First-principles data

crystal	symmetry	case	functional	remark	calculated energy band gap [eV]
trigonal scandium zirconium nitride ScZr$_{2}$N$_{3}$	P-3m1, trigonal	(10-10)-oriented surface, film thickness 5.5 Å	r2SCAN+SOC	-	0.00
tetragonal Sr-Mg-Pd-Ga compound SrMgPd$_{2}$Ga	I-4m2, tetragonal	(100)-oriented surface, film thickness 6.3 Å	LDA	-	0.00
dimanganese arsenide	-	film with its surfaces parallel to the (110) planes, thickness ≈ 8 Å, Cu substituted for the outermost Mn	HSE06	-	0.00
rhombohedral barium palladium germanide BaPdGe$_{2}$	R-3m, rhombohedral	-	HSE03+SOC	-	0.00
monoclinic V-Pd compound V$_{5}$Pd	C2/m, monoclinic	(100)-oriented surface, film thickness 4.4 Å	r2SCAN+D3(BJ)	doubtful	0.00
InSeO3F(010) slab	P-1	12.4-Å-thick slab	HSE06	-	4.06
hexagonal lanthanum carbide LaC$_{8}$	P6/mmm, hexagonal	(10-11)-oriented surface, film thickness 6.3 Å	r2SCAN	-	0.00
cubic Li-Zr-Rh-Pb compound LiZrRhPb	F-43m, cubic	(110)-oriented surface, film thickness 13.7 Å	r2SCAN	-	0.00